Simulation summary

Task: estimate the r²SCAN + Landauer transport result for Ta at the Σ3 (112) coherent twin (symmetric tilt about [1-10]) in bcc W (substitutional at W site, 2.71 solute atoms/nm²) (remark: this method missed its lab check on pure metals' clean boundaries; the solute hardly binds there; the solute's site lies off the boundary plane; may not be converged).
Answer: solute-induced increase in specific grain boundary resistance 0.070 fΩ m², specific resistance 1.07 fΩ m², average reflection probability R 47.2 % and ballistic Landauer conductance per unit area 0.4426 ×10¹⁵ S/m²

Task: estimate the LAK + Landauer transport result for the magnesium-containing Σ = 3 (112)[1-10] symmetrical tilt boundary in face-centred cubic Ir (substitutional at Ir site, 1.38 solute atoms/nm²) (remark: the same calculation in r2SCAN missed its lab check on pure metals' clean boundaries; may not be converged).
Answer: solute-induced increase in specific grain boundary resistance 0.117 fΩ m², specific resistance 0.720 fΩ m², average reflection probability R 58.6 % and ballistic Landauer conductance per unit area 0.8130 ×10¹⁵ S/m²

Task: estimate the r²SCAN + Landauer transport result for Mg at the Σ11 (113)[1-10] symmetric tilt grain boundary in fcc Al (substituting for Al, 1.08 solute atoms per nm²) (remark: this method missed its lab check on pure metals' clean boundaries; may not be converged).
Answer: solute-induced increase in specific grain boundary resistance 0.016 fΩ m², specific resistance 0.363 fΩ m², average reflection probability R 34.2 % and ballistic Landauer conductance per unit area 0.9436 ×10¹⁵ S/m²

Q: What does LAK + Landauer transport give for Ni solute at the fcc Cu Σ3 (111)[1-10] STGB (coherent twin) (substitutional at Cu site, 1.51 solute atoms/nm²) (remark: the same calculation in r2SCAN missed its lab check on pure metals' clean boundaries; the solute hardly binds there; the solute's site lies off the boundary plane; may not be converged)?
A: The solute-induced increase in specific grain boundary resistance is 0.0393 fΩ m², the specific resistance is 0.0650 fΩ m², the average reflection probability R is 6.76 % and the ballistic Landauer conductance per unit area is 1.040 ×10¹⁵ S/m².